Calculated properties

With GGA-PBEsol, we obtain for the (11-20) surface of KSr2AsI2 (P-6m2) (6.7 Å film) a surface energy of 0.44 J/m2. With GGA-PBE, we obtain for a (11-20)-oriented surface of CdZnO2 (#160) (8.4 Å film) a computed band gap of 0.80 eV. With GGA-PBE, we obtain for a (110)-oriented surface of GeSiO4 (#20) (5.0 Å film) an electron affinity of 4.37 eV. With GGA-PBEsol, we obtain for Hf substituting for Sr in SrAg2 (Imma) (1 in 8) a substitution energy of 2.30 eV. Calculations on a 2D sheet of Sc2Te3 (scandium sesquitelluride) with HSE yield an ionization energy of 5.59 eV. Calculations on the Va_{Lu}^{×} defect in LuScSbBi (#160) (28-atom cell) with GGA-PBE yield a density of states within about 0.4 eV of the Fermi level of 0.315 states/eV per atom. With PET-OMat-S (machine-learned potential), we obtain for a (100)-oriented surface of B27 titanium monosilicide (9.7 Å film) a surface energy of 2.28 J/m2. With SCAN, we obtain for a (001)-oriented surface of α-PbO2-type germanium oxide (#60) (9.6 Å film) (remark: doubtful: it includes the strain energy of another functional's geometry) a surface energy of 1.68 J/m2. Calculations on a (110)-oriented surface of LiRh2As (#225) (10.3 Å film) with BLYP yield a work function of 3.70 eV. Calculations on a neutral Si vacancy in Y2GeSiO7 (Cm) (55-atom cell, from the pure elements) with AM05 (remark: doubtful: it includes the strain energy of another functional's geometry) yield a formation energy of 15.44 eV. With MACE-MPA-0 (machine-learned potential), we obtain for the Rh_{Al}^{×} defect (next to 2 Ir and 6 Rh) in IrRh2Al3 (#65) (24-atom cell, from the pure elements) a formation energy of 2.88 eV. Calculations on TiSiO4 (titanium orthosilicate) (#65) with GGA-PBE yield a volume of 9.4 Å³/atom. Calculations on the H_{i}^{×} defect in Pt3NiGeSi3 (#6) (32-atom cell) with GGA-PBE yield a largest shift of a host atom of 0.236 Å. With r²SCAN, we obtain for a neutral Ti vacancy in TiMoN (P3m1) (27-atom cell) a mean outward shift of the defect site's first shell of neighbours of 0.023 Å and a largest shift of a host atom of 0.059 Å. With GGA-PBEsol, we obtain for a (001) film of Ni2Cu3 (about 13 Å thick ({110} on the underlying cubic axes), with Pt for the outermost Ni) a work function of 5.49 eV. Calculations on a (11-20)-oriented surface of ZnGeCSe (#160) (5.3 Å film) with GGA-PBE yield a mean distance to the nearest neighbour of 2.000 Å, a distance between the film's outermost nuclei of 4.400 Å and a shortest distance between two atoms of 1.529 Å. Calculations on W2MoSi6 (#69) with GGA-PBE yield a bulk modulus of 214 GPa. With SevenNet-0 (machine-learned potential), we obtain for Zn2Al3 (#12) (remark: without LO-TO splitting) a highest zone-center phonon frequency of 223 cm-1. Calculations on the Sb_{As} defect (site 2 of 5) in InGa4As5 (#8) (1 in 15) with optB88-vdW yield a computed gap between filled and empty levels of 0.000 eV. Calculations on the Al_{Si} defect (6-fold site) in cubic trisilicon tetranitride (1 in 12) with GGA-PBE yield a substitution energy of 1.25 eV. With GGA-PBE, we obtain for a (010)-oriented surface of BaSeS (#9) (9.9 Å film) an electron affinity of 3.10 eV. Calculations on a (110)-oriented surface of CoNiAl2 (#123) (8.0 Å film) with PET-OMat-S (machine-learned potential) yield a surface energy of 1.77 J/m2. In experiments on AlN (F-43m), a = 4.38 Å (zincblende, metastable polytype). In experiments on AlN (P63mc), the density is 3.3 g/cm³ (ceramic, 99% purity). Calculations on 3C-aluminium nitride with GGA-PBE yield a lattice constant a of 4.406 Å, a density of 3.183 g/cm³, a mean distance to the nearest neighbour of 1.908 Å and a mean distance from Al to its 4 nearest neighbours of 1.908 Å. With GGA-PBE, we obtain for YSc4AlN6 (#6) an energy of mixing from YSc5N6 and YAl5N6 in the P2/m structure of 53.52 meV/atom.